Calculated properties

* β-silicon nitride (space group P6$_{3}$/m, no. 176), P substitutional on Si, charge -2, spin 1/2, about C1 symmetry, nucleus: N with 2 Si at 1.64 Å, 2.45 Å from the atom with the most spin: DD-PBE0 on HSE06 geometries (remark: this charge is never the stable one) isotropic ¹⁴N hfcc 37.6 MHz, ¹⁴N dipolar HFCC A$_{dip}$ (A∥ = A$_{iso}$ + 2A_dip) 4.47 MHz, ¹⁴N quadrupole coupling constant e²qQ/h -1.45 MHz, integrated spin magnetization in the atom's Voronoi volume 0.102 electrons
* GaN (gallium nitride), Fe substitutional on Ga, charge 0, spin 5/2, about C3v symmetry, nucleus: N with 3 Ga at 1.95 Å and 1 Fe at 1.97 Å, 1.97 Å from the atom with the most spin: r²SCAN on HSE06 geometries (remark: in a test radical the isotropic part was over 25% off the all-electron value) isotropic ¹⁴N hfcc 6.35 MHz, ¹⁴N dipolar HFCC A$_{dip}$ (A∥ = A$_{iso}$ + 2A_dip) 1.00 MHz